Simulation summary

## step Al(CH<sub>3</sub>)<sub>3</sub>* + CuI* → Al(CH<sub>3</sub>)<sub>3</sub>I* + Cu* on the η2-CuAl(001) surface terminated by Al/Cu (setting b < c < a)
rev-vdW-DF2 results
remark: further bonds break past the saddle
Cu-I separation at the saddle point for the dissociating bond: 4.05 Å
d(Al–I) at the transition state for the incipient bond: 3.05 Å
magnitude of the TS imaginary frequency with the slab atoms held fixed: 58 cm⁻¹
q<sub>Bader</sub>(ads) at the TS: -1.70 e
ZPE correction to E<sub>a</sub>,fwd: 0.02 eV

## Ir(cyclo[C(CH<sub>2</sub>)CHCHCHCH])/Ir(211) with a preadsorbed O coverage of 3.7 atoms nm⁻², surface cell area 1.09 nm²
r2SCAN+rVV10//rev-vdW-DF2 results
remark: the same calculation in rev-vdW-DF2 missed its lab check on clean surfaces; an adsorbate's ring lies on the surface, and has nearly left its metal; it binds differently on the clean surface
shift in adsorption energy vs. the clean surface (positive if weaker): 1.07 eV

## reaction of the silicon oxynitride model cluster Si(OSiH<sub>3</sub>)(NH<sub>2</sub>)<sub>2</sub>-NHSiH<sub>3</sub> with aqueous H<sub>2</sub>F<sub>3</sub>⁻ to break the Si–N bond, 3 extra explicit H2O, [etchant] = 1 M, associative pathway
ωB97M-V/SMD//B3LYP-D4 results
remark: this method missed its lab check
relative Gibbs energy of intermediate 3 (adduct, 25 °C, separated reactants = 0): -86.9 kJ mol⁻¹
ΔG<sub>IM4</sub> relative to the sum of the isolated reactants (adduct, T = 25 °C): -40.2 kJ mol⁻¹
ΔG(TS5) vs. separated reactants (H transfer, 25 °C): -37.6 kJ mol⁻¹
free energy of intermediate 5 (adduct) at 25 °C with respect to the separated reactants: -43.2 kJ mol⁻¹
G<sub>rel</sub> of the 6th TS (Si–N bond scission, T = 25 °C, zero at separated reactants): -29.3 kJ mol⁻¹
Gibbs free energy change from the separated reactants to the product complex at 25 °C: -104.0 kJ mol⁻¹

## bare α-Fe2O3(01-12), reaction Fe* + CH3OH(g) → Fe(OCH3)* + H* (on O) at a top Fe atom (originally bonded to 5 O), 1.35 nm² cell
HSE06-D3(BJ)//r2SCAN+rVV10 results
remark: not checked against measurements
ligand-uptake reaction energy: -1.23 eV

## elementary step CN* → C* + N* on RuAl(110) (Al/Ru-terminated)
rev-vdW-DF2 results
remark: this method missed its lab check; the surface itself rearranges
reaction barrier measured from the adsorbed reactant: 1.41 eV

## interstitial K near the interface of HfO2/SiO2 on Si(001) (model 2), 3.2 Å into the amorphous SiO2 from interface 4, the lower (001) face of Si against SiO2, bonded to 5 O at charge +1, Fermi level at the VBM of Si, against bcc K
HISS results
remark: one site in one model; a hybrid's energy for a metal is a doubtful reference; not checked against measurements
formation energy (q = +1): -3.11 eV

## Re segregated at the Σ3 (112)[1-10] symmetric tilt grain boundary in fcc Cu, solute coverage of one atom per 0.63 nm²
GGA-PBEsol results
remark: only its sign in r2SCAN was checked against measurements
Rice-Wang ΔW<sub>sep</sub> per solute, most favorable free-surface site on either side of the fracture (< 0 embrittling): 0.12 eV

## Zr in place of one Si atom 0.5 Å below the Si-terminated tetragonal WSi2(112) surface, Zr relaxes off the site
RPBE on rescaled rev-vdW-DF2 geometries results
remark: the same calculation in rev-vdW-DF2 missed its lab check on pure metals
substitution energy of Zr for Si relative to bulk Zr and bulk Si: -0.27 eV
segregation energy E<sub>seg</sub> with respect to the same type of site at a depth of 4.4 Å (negative if this site is favoured): -1.68 eV